First-principles data

Compound  Case  Functional  Remark  Result
the gas-phase oxidative addition Pt(CH3)2 + PH3 → PtH(CH3)2(PH2)  -  CCSD(T)//ωB97X-D3(BJ)  the same calculation in ωB97M-V missed its lab check on activation energies; a lower saddle may exist; strong spin-orbit coupling is left out; its basis overbinds saddles with such heavy atoms, so the barrier is probably too low  activation enthalpy at 298 K (from separated reactants, triplet path) 124.8 kJ/mol
gas-phase reaction Ru(acac)2(CO)2 + C6H5OH → Ru(OC6H5)(acac)(CO)2 + Hacac  second reactant: a molecular model of a phenolic hydroxyl; surface modeled: an oxidised carbon mask, or a resist; Hacac: acetylacetone (enol), acac: acetylacetonate  PW6B95-D3(BJ)//ωB97X-D3(BJ)  not checked against measurements; the saddle lies below the separated products  activation enthalpy at 298 K (from separated reactants, singlet path) 9.3 kJ/mol
gas-phase CH3CH2I activation by IrH(PF3)3 through oxidative addition to yield IrH(C2H5)I(PF3)3  -  PW6B95-D3(BJ)//ωB97X-D3(BJ)  the same calculation in ωB97M-V missed its lab check on activation energies; backside and radical paths weren't searched  activation enthalpy at 298 K (from separated reactants, singlet path) 60.7 kJ/mol
gas-phase reaction TiF4 + PH3 → Ti(PH2)F3 + HF  -  PW6B95-D3(BJ)//ωB97X-D3(BJ)  the same calculation in ωB97M-V missed its lab check on activation energies  activation enthalpy at 298 K (from separated reactants, singlet path) 157.9 kJ/mol
gas-phase ligand exchange MoO2(acac)2 + SiH(CH3)3 → MoH(O)2(acac) + Si(CH3)3(OC(CH3)(CHC(CH3)(O)))  acac: acetylacetonate  PW6B95-D3(BJ)//ωB97X-D3(BJ)  not checked against measurements; part of the path wasn't followed, so the barrier may be higher  activation enthalpy at 298 K (from separated reactants, singlet path) 124.9 kJ/mol
gas-phase reaction SiH2Cl2 + HBr → SiHBrCl2 + H2  -  ωB97M-V//ωB97X-D3(BJ)  this method missed its lab check on activation energies  activation enthalpy at 298 K (from separated reactants, singlet path) 151.9 kJ/mol
gas-phase formation of TiCl4 and BCl2CH3 from Ti(CH3)Cl3 and BCl3 via ligand exchange  -  PBE0-D3(BJ)//ωB97X-D3(BJ)  not checked against measurements  activation enthalpy at 298 K (from separated reactants, singlet path) 69.2 kJ/mol
Ir(Me-amd)(CO) + CH3CH2I → Ir(Me-amd)(C2H5)I(CO) oxidative addition in the gas phase  Me-amd: N,N'-dimethylacetamidinate  ωB97M-V//ωB97X-D3(BJ)  this method missed its lab check on activation energies; backside and radical paths weren't searched  activation enthalpy at 298 K (from separated reactants, singlet path) -50.0 kJ/mol
abstraction reaction CH3 + Ir(Me-amd)(CO)2 → CH4 + Ir(CH3NC(CH2)NCH3)(CO)2 (gas phase)  Me-amd: N,N'-dimethylacetamidinate  r2SCAN-D4//ωB97X-D3(BJ)  the same calculation in ωB97M-V missed its lab check on activation energies  activation enthalpy at 298 K (from separated reactants, doublet path) 21.8 kJ/mol
the gas-phase abstraction Al(C2H5)3 + Br → Al(C2H4)(C2H5)2 + HBr  -  PBE0-D3(BJ)//ωB97X-D3(BJ)  the same calculation in ωB97M-V missed its lab check on activation energies; the saddle lies below the separated products  activation enthalpy at 298 K (from separated reactants, doublet path) -31.4 kJ/mol
gas-phase protolysis Ni(CH2CHCH2)Cp + CH3C(O)OH → Ni(CH3C(O)O)Cp + CH3CHCH2  -  ωB97M-V//ωB97X-D3(BJ)  this method missed its lab check on activation energies; spin-contaminated; part of the path wasn't followed, so the barrier may be higher  activation enthalpy at 298 K (from separated reactants, singlet path) 70.4 kJ/mol
gas-phase abstraction Hf(N(CH3)2)3Cp + CH3 → Hf(CH3NCH2)(N(CH3)2)2Cp + CH4  -  PBE0-D3(BJ)//ωB97X-D3(BJ)  the same calculation in ωB97M-V missed its lab check on activation energies  activation enthalpy at 298 K (from separated reactants, doublet path) 12.7 kJ/mol
SiF4 + SiF2 → SiF3SiF3 (insertion, gas phase)  -  ωB97M-V//ωB97X-D3(BJ)  this method missed its lab check on activation energies  activation enthalpy at 298 K (from separated reactants, singlet path) 82.9 kJ/mol
WF5 + GeH3F abstraction channel of the gas-phase WF6 + GeH3 reaction  -  r2SCAN-D4//ωB97X-D3(BJ)  the same calculation in ωB97M-V missed its lab check on activation energies; the saddle lies below the separated products; strong spin-orbit coupling is left out  activation enthalpy at 298 K (from separated reactants, doublet path) -6.7 kJ/mol
gas-phase reaction Hf(CH3O)2Cl2 + CH3OH → Hf(CH3O)3Cl + HCl  -  PW6B95-D3(BJ)//ωB97X-D3(BJ)  the same calculation in ωB97M-V missed its lab check on activation energies; the saddle lies below the separated products  activation enthalpy at 298 K (from separated reactants, singlet path) 12.2 kJ/mol
gas-phase abstraction Cu(hfac)(cod) + H → Cu(cyclo[CH2CH2CHCHCH2CHCHCH])(hfac) + H2  cod: 1,5-cyclooctadiene, hfac: hexafluoroacetylacetonate  ωB97M-V//ωB97X-D3(BJ)  this method missed its lab check on activation energies  activation enthalpy at 298 K (from separated reactants, doublet path) 18.7 kJ/mol